Simulation summary

ordered Ta$_{0.5}$Nb$_{0.5}$Cr$_2$C$_3$ (space group #47) / DFT-PBEsol (remark: doubtful: the cell and its end members may not have kept one structure) / enthalpy of mixing ΔH$_{mix}$ from the Pmmm end members Ta$_5$NbC$_6$ and Cr$_5$NbC$_6$: 32.88 meV per atom